Computed values

According to PBEsol, a neutral vacant zirconium site in ZrY3O [Pm-3m] (supercell of 40 atoms) has an electronic density of states near the Fermi level (within about 0.4 eV) of 1.052 states/eV per atom.
At the PBEsol level, Cu2AgAu2Pd2 [C2/m] shows a θD from the mean sound velocity of 236.7 K.